Computed values

ZnSc₂S₄ in Fd3̄m by G0W0@r2SCAN (with r2SCAN's spin-orbit coupling added) -> calculated G0W0+SOC direct–fundamental gap difference 0.00 eV